tetragonal intermetallic MoPtPdNi (110) (P4mm), 7.7-Å-thick slab
functional: EV93
density of states within about 0.2 eV of the Fermi level: 1.199 states/eV per atom

TiS (I41md), (100) surface, 11.2 Å film
functional: hybrid DFT (HSE06)
electron affinity: 4.19 eV

FeCoSi (P-62m)
functional: PET-OMat-S (machine-learned potential)
elastic constant C44: 115.8 GPa
Poisson's ratio (Hill average): 0.272
longitudinal speed of sound in a polycrystal: 6.659 km/s
transverse speed of sound in a polycrystal: 3.730 km/s
elastic Debye temperature: 547.9 K

NiAgCu4 (P-3m1), (10-10) surface, 4.5 Å film
functional: hybrid DFT (HSE06)
remark: doubtful: it includes the strain energy of another functional's geometry
surface energy: 1.23 J/m2

tetragonal intermetallic Fe4CoPt3 (I4/mmm)
functional: DFT (PBEsol)
lowest optical phonon at the zone centre (negative if imaginary): 86.24 cm⁻¹

hexagonal scandium nickel silicide Sc2Ni3Si (10-10) (P63/mmc), 12.8-Å-thick slab
functional: DFT (PBEsol)
density of states within about 0.2 eV of the Fermi level: 0.752 states/eV per atom

Ca3RhZn3 (P-1), Zr substituting for Ca (8-fold site), 1 in 12
functional: DFT (PBEsol)
density of states within about 0.4 eV of the Fermi level: 0.615 states/eV per atom

triclinic ordered Ta0.375Nb0.625P (P1), neutral P vacancy defect (site 5 of 5), supercell of 32 atoms
functional: hybrid DFT (HSE06)
theoretical gap between filled and empty levels: 0.000 eV

beta-GaS (P63/mmc), Si substituting for Ga, 1 in 16
functional: rMS-RPBEl
remark: doubtful: it includes the strain energy of another functional's geometry
substitution energy: 1.83 eV

orthorhombic intermetallic Ba4Ag3Cu (Pmm2)
functional: DFT (r2SCAN)
density of states within about 0.4 eV of the Fermi level: 0.735 states/eV per atom

tetragonal calcium scandium palladium arsenide Ca2ScPd3As4 (P-4m2)
functional: optB88-vdW
density of states within about 0.4 eV of the Fermi level: 0.383 states/eV per atom

trigonal La3Te2S (P-3m1)
functional: rev-vdW-DF2
density of states within about 0.4 eV of the Fermi level: 0.688 states/eV per atom

tetragonal Y2VPO8 (I-4m2), S-on-O substitution (next to 1 P), 1 out of 24
functional: DFT (r2SCAN)
lattice constant a: 7.114 Å
lattice constant c: 6.205 Å
mean distance from the doped site to its nearest neighbour: 1.969 Å
change in volume per atom: 3.222 %

monoclinic ordered Mg0.4Cd0.4Hg0.2S (010) (Cm), 6.1-Å-thick slab
functional: MACE-MPA-0 (machine-learned potential)
surface energy: 0.42 J/m2

monoclinic Ti8C2N (C2/m)
functional: MACE-MPA-0 (machine-learned potential)
bulk modulus: 156 GPa

orthorhombic molybdenum platinum silicide MoPt2Si3 (Pmc21)
functional: DFT (r2SCAN)
formation energy: -0.65 eV/atom

monoclinic Sr2H3B5O11 (C2), neutral B vacancy defect (site 3 of 3), supercell of 42 atoms
functional: DFT (r2SCAN)
net spin moment of the cell: 1 μB
largest spin moment on one atom: 0.600 μB

tetragonal neptunium sulfide NpS2 (P4/nmm), P-on-S substitution (8-fold site), 1 out of 16
functional: DFT (LDA)
density of states within about 0.4 eV of the Fermi level: 1.913 states/eV per atom
spin polarisation near the Fermi level: 89.01 %
net spin moment of the cell: 28.55 μB
largest spin moment on one atom: 3.255 μB

orthorhombic CaAg2SiSe4 (100) (I222), 14.1-Å-thick slab
functional: DFT (r2SCAN)
remark: doubtful: the cells may differ in a second way, such as a distortion that only some of them made, so their differences needn't come from the stated change
surface energy: 0.29 J/m2

L12 NbIr3, Si-on-Ir substitution, 1 out of 24
functional: DFT (PBEsol)
density of states within about 0.4 eV of the Fermi level: 0.396 states/eV per atom

trigonal strontium rhodium oxide SrRh2O6 (P-31m)
functional: MACE-MPA-0 (machine-learned potential)
bulk modulus: 81 GPa

rhombohedral intermetallic Sr2PdAl (11-20) (R3m), 17.4-Å-thick slab
functional: DFT (PBEsol)
work function: 2.97 eV

rhombohedral Cu3P2O8 (R3), Sb-on-P substitution (site 2 of 2), 1 out of 4
functional: PBEsol+U
remark: not the ground state
net spin moment of the cell: 6.001 μB
largest spin moment on one atom: 0.747 μB

rhombohedral RbBrCl2 (R-3m), neutral Br on the Cl site, supercell of 48 atoms
functional: DD-r2SCANH
theoretical widest gap near the Fermi level: 5.010 eV
theoretical gap between filled and empty levels: 5.010 eV